[r²SCAN+rVV10] trigonal SnBi2Sb2 (tin bismuth antimonide) in P3m1, No. 156, (0001) face: γ_surf = 0.3 J m-2
[r²SCAN] orthorhombic Cr5C4N (071) surface in Amm2, No. 38, NSP calculation: γ_surf = 3.8 J m-2
[r²SCAN] monoclinic Cs2Hf6O13 (cesium hafnium oxide) in C2/m, No. 12, (100) face: γ_surf = 0.8 J m-2
[r²SCAN] orthorhombic lanthanum disilicate (210) surface in Pnma, No. 62: γ_surf = 0.9 J m-2
[r²SCAN] Y5Ge6 in Cmmm, (131) surface: γ_surf = 0.9 J m-2
[r²SCAN] Al2Si2O7 in P21/c, (001) surface: γ_surf = 1.0 J m-2
[r²SCAN] MgSnP2 in I-42d, (103) surface: γ_surf = 0.9 J m-2
[r²SCAN] orthorhombic Nb2YLaO2N4 (210) surface in Pmc21, No. 26: γ_surf = 1.4 J m-2
[r²SCAN] monoclinic Ca2Al3Si5 (calcium aluminum silicide) in Pm, No. 6, (001) face: γ_surf = 0.8 J m-2
[PBEsol] La3GaO6 in R-3, (0001) surface: γ_surf = 0.8 J m-2
[r²SCAN] tetragonal Mo5Ru3Al2 intermetallic in P4/mmm, No. 123, (001) face: γ_surf = 2.5 J m-2
[r²SCAN+rVV10] rhombohedral Be3LiNOF8 (10-11) surface in R3, No. 146 (remark: may be polar): γ_surf = 0.3 J m-2